With r²SCAN, we obtain for Pd4Sc3Mg2 (space group P-3m1, trigonal) a D(E) averaged from about 0.2 eV below to about 0.2 eV above EF of 0.700 states/eV per atom. With SOGGA, we obtain for a neutral Li-on-Ge antisite defect in CoLi2GeS4 (space group Pc, monoclinic) (32-atom cell) a total spin magnetic moment of the cell of 14.94 μ_B and a max. atomic spin moment ms of 2.372 μ_B.